Calculated properties

[DFT (r2SCAN)] CdMnOS (P4/nmm, No. 129) (remark: not the ground state): spectral reflectance at 589 nm = 14.41 %, index of refraction at 589 nm = 2.035, imaginary part of the refractive index at 589 nm = 0.547, index of refraction at 193 nm = 1.515, imaginary part of the refractive index at 193 nm = 1.240
[DFT (r2SCAN)] YFeGa (P4/nmm), +2% biaxial strain in the (110) plane: spectral reflectance at 589 nm = 47.38 %, index of refraction at 589 nm = 2.592, index of refraction at 193 nm = 1.518, imaginary part of the refractive index at 193 nm = 1.883
[DFT (r2SCAN)] V2Cu5Ni (P-4m2): spectral reflectance at 589 nm = 50.43 %, index of refraction at 589 nm = 3.622, imaginary part of the refractive index at 589 nm = 2.804, index of refraction at 193 nm = 1.616, imaginary part of the refractive index at 193 nm = 1.173
[TM] Nb: spectral reflectance at 589 nm = 54.74 %, index of refraction at 589 nm = 3.167, imaginary part of the refractive index at 589 nm = 3.260, index of refraction at 193 nm = 0.737, imaginary part of the refractive index at 193 nm = 2.811 [expt.: refractive index 2.83 (at 632.8 nm)]
[DFT-PBEsol] CrCo2PdN (P4/mmm, No. 123), uniaxial strain ε = +2.4% along [001]: spectral reflectance at 589 nm = 59.49 %, index of refraction at 589 nm = 2.966, imaginary part of the refractive index at 589 nm = 3.682, index of refraction at 193 nm = 1.332, imaginary part of the refractive index at 193 nm = 2.237
[SCAN+rVV10] Ba2AlPbS6 (P4/mmm): spectral reflectance at 589 nm = 14.31 %, index of refraction at 589 nm = 1.889, imaginary part of the refractive index at 589 nm = 0.687, index of refraction at 193 nm = 2.011, imaginary part of the refractive index at 193 nm = 1.889
[BEEF-vdW] Ti4Ru (R-3m, No. 166): spectral reflectance at 589 nm = 58.61 %, index of refraction at 589 nm = 3.892, imaginary part of the refractive index at 589 nm = 3.699, index of refraction at 193 nm = 0.907, imaginary part of the refractive index at 193 nm = 2.329
[DFT-PBEsol] AlBPSb (Pm, No. 6): spectral reflectance at 589 nm = 39.41 %, index of refraction at 589 nm = 4.269, imaginary part of the refractive index at 589 nm = 0.648, index of refraction at 193 nm = 1.186, imaginary part of the refractive index at 193 nm = 2.716
[AM05] BeHg3Se2Te2 (Pmm2, No. 25): spectral reflectance at 589 nm = 35.95 %, index of refraction at 589 nm = 3.505, imaginary part of the refractive index at 589 nm = 1.262, index of refraction at 193 nm = 1.644, imaginary part of the refractive index at 193 nm = 2.100
[DFT (r2SCAN)] Sr3TiFe2O9 (P4/mmm, No. 123), uniaxial strain ε = -0.8% along [110]: spectral reflectance at 589 nm = 33.78 %, index of refraction at 589 nm = 2.786, imaginary part of the refractive index at 589 nm = 1.579, index of refraction at 193 nm = 1.441, imaginary part of the refractive index at 193 nm = 0.775
[GW (G₀W₀@HSE06)] CSe (Pnma, No. 62), P = 0.5 GPa (remark: doubtful: the result may owe much to the strain of another method's geometry): spectral reflectance at 589 nm = 10.55 %, index of refraction at 589 nm = 1.962, index of refraction at 193 nm = 2.855, imaginary part of the refractive index at 193 nm = 0.939
[DFT (r2SCAN)] Sn5S2SeTe2 (I4mm, No. 107), fixed Ge5S2SeTe2 cell: spectral reflectance at 589 nm = 64.93 %, index of refraction at 589 nm = 4.288, imaginary part of the refractive index at 589 nm = 4.576, index of refraction at 193 nm = 1.114, imaginary part of the refractive index at 193 nm = 2.014
[DFT (r2SCAN)] In3Au2P5 (P4/mmm, No. 123): spectral reflectance at 589 nm = 55.10 %, imaginary part of the refractive index at 589 nm = 3.165, index of refraction at 193 nm = 1.095
[DFT-PBEsol] Mg4CuGa (I422): spectral reflectance at 589 nm = 82.87 %, index of refraction at 589 nm = 1.347, imaginary part of the refractive index at 589 nm = 5.093, index of refraction at 193 nm = 0.287, imaginary part of the refractive index at 193 nm = 1.604
[DFT-PBEsol] MgNi5Sn (P4/mmm): spectral reflectance at 589 nm = 65.01 %, index of refraction at 589 nm = 2.085, imaginary part of the refractive index at 589 nm = 3.784, index of refraction at 193 nm = 0.940, imaginary part of the refractive index at 193 nm = 1.840, lowest ω_opt(Γ) (< 0 if imaginary) = 102.5 1/cm
[r2SCAN+rVV10] CaTiS3 (Pm-3m, No. 221): spectral reflectance at 589 nm = 53.17 %, index of refraction at 589 nm = 4.351, imaginary part of the refractive index at 589 nm = 2.921, index of refraction at 193 nm = 1.250, imaginary part of the refractive index at 193 nm = 1.264
[DFT (r2SCAN)] rock salt ZnS, biaxially strained by -2.4% in the (001) plane, cell otherwise fixed (remark: doubtful: the smearing may have much effect on the result): spectral reflectance at 589 nm = 26.98 %, index of refraction at 589 nm = 3.161, imaginary part of the refractive index at 589 nm = 0.002 [expt.: unstrained ZnS (sphalerite, F-43m): refractive index 2.368 (visible)]
[r2SCAN+D3(BJ)] AgAuS2 (C2/m, No. 12): spectral reflectance at 589 nm = 43.67 %, index of refraction at 589 nm = 2.950, imaginary part of the refractive index at 589 nm = 2.312, index of refraction at 193 nm = 1.938, imaginary part of the refractive index at 193 nm = 2.047
[HLE16] GaAlBi2 (Fdd2, No. 43): spectral reflectance at 589 nm = 42.74 %, index of refraction at 589 nm = 3.151, imaginary part of the refractive index at 589 nm = 2.187, index of refraction at 193 nm = 0.817, imaginary part of the refractive index at 193 nm = 1.895
[DFT (r2SCAN)] Ni7GeAs2 (I4/mmm, No. 139): spectral reflectance at 589 nm = 63.19 %, index of refraction at 589 nm = 2.215, imaginary part of the refractive index at 589 nm = 3.706, index of refraction at 193 nm = 1.625, imaginary part of the refractive index at 193 nm = 1.843
[r2SCAN+rVV10] MoGeO2 (P3m1, No. 156), fixed MoSnO2 cell: spectral reflectance at 589 nm = 74.43 %, index of refraction at 589 nm = 1.211, imaginary part of the refractive index at 589 nm = 3.748, index of refraction at 193 nm = 1.861, imaginary part of the refractive index at 193 nm = 1.172
[DFT-PBEsol] Pt4Ag3Sn (I4/mmm, No. 139), +2.4% isotropic strain within the (110) plane: spectral reflectance at 589 nm = 59.21 %, index of refraction at 589 nm = 2.696, imaginary part of the refractive index at 589 nm = 3.575, imaginary part of the refractive index at 193 nm = 1.664
[DFT-PBEsol] TiNi4Pt (F-43m), at 10 GPa: spectral reflectance at 589 nm = 64.35 %, index of refraction at 589 nm = 3.252, imaginary part of the refractive index at 589 nm = 4.290, index of refraction at 193 nm = 0.928, imaginary part of the refractive index at 193 nm = 1.989
[DFT-PBEsol] Cu10AlSn (P-62m, No. 189): spectral reflectance at 589 nm = 72.42 %, imaginary part of the refractive index at 589 nm = 3.589, index of refraction at 193 nm = 1.203, imaginary part of the refractive index at 193 nm = 1.875
[DFT-PBEsol] Ba2LiAg3Al4 (P-4m2, No. 115), fixed Ba2LiAg3Sn4 cell: spectral reflectance at 589 nm = 66.59 %, index of refraction at 589 nm = 1.423, imaginary part of the refractive index at 589 nm = 3.342, index of refraction at 193 nm = 0.662, imaginary part of the refractive index at 193 nm = 1.401
[TPSS] Cd2WNbN4 (P-6m2, No. 187): spectral reflectance at 589 nm = 33.28 %, index of refraction at 589 nm = 3.271, imaginary part of the refractive index at 589 nm = 1.169, index of refraction at 193 nm = 2.229, imaginary part of the refractive index at 193 nm = 2.416
[SCAN] AgCd2GaO4 (Fmm2, No. 42): spectral reflectance at 589 nm = 13.56 %, index of refraction at 589 nm = 2.046, imaginary part of the refractive index at 589 nm = 0.436, index of refraction at 193 nm = 1.911, imaginary part of the refractive index at 193 nm = 0.592
[DFT-PBEsol] Cr4AlGa (Cmmm, No. 65): spectral reflectance at 589 nm = 57.24 %, index of refraction at 589 nm = 4.647, imaginary part of the refractive index at 589 nm = 3.403, index of refraction at 193 nm = 2.049, imaginary part of the refractive index at 193 nm = 2.384
[BEEF-vdW] Cu4TeSe5 (I4/m, No. 87): spectral reflectance at 589 nm = 64.64 %, index of refraction at 589 nm = 2.512, imaginary part of the refractive index at 589 nm = 4.010, index of refraction at 193 nm = 1.263, imaginary part of the refractive index at 193 nm = 1.454
[DFT-PBEsol] Ce2Ni4InSi3 (P-4m2, No. 115): spectral reflectance at 589 nm = 51.95 %, index of refraction at 589 nm = 2.449, imaginary part of the refractive index at 589 nm = 2.914, index of refraction at 193 nm = 1.824, imaginary part of the refractive index at 193 nm = 2.180
[r2SCAN+D4] As2S3 (P2_1/m, No. 11), fixed Sb2S3 cell: spectral reflectance at 589 nm = 54.91 %, index of refraction at 589 nm = 3.346, imaginary part of the refractive index at 589 nm = 3.286, index of refraction at 193 nm = 1.203, imaginary part of the refractive index at 193 nm = 1.631 [expt.: unstrained As2S3 (amorphous, glass): refractive index 2.6869 (at 560 nm)]
[DFT (r2SCAN)] TaCu (Pm-3m): spectral reflectance at 589 nm = 51.83 %, index of refraction at 589 nm = 3.118, imaginary part of the refractive index at 589 nm = 2.989, index of refraction at 193 nm = 1.635, imaginary part of the refractive index at 193 nm = 2.316